Calculated properties

[PET-OMat-S (machine-learned potential)] ordered Zr4Al0.5Ga0.5 [P4/m]: volume = 21.5 A^3/atom
[DFT (PBEsol)] AlSiP [P3m1], uniaxial strain ε = -1.5% along [0001]: volume = 20.2 A^3/atom